| Crystal | Case | Theory | Remark | Interaction energy ΔE_int at 0.2 Å [eV] | Interaction energy ΔE_int at 0.25 Å [eV] | Interaction energy ΔE_int at 0.3 Å [eV] | Interaction energy ΔE_int at 0.35 Å [eV] | Interaction energy ΔE_int at 0.4 Å [eV] | Interaction energy ΔE_int at 0.45 Å [eV] |
|---|---|---|---|---|---|---|---|---|---|
| isolated neutral Al–Te diatomic system | lowest electronic state found, relative to the separate atoms | scalar-relativistic r2SCAN | not checked against measurements | 11788.9 | 7275.5 | 4849.6 | 3373.5 | 2382.5 | 1723.1 |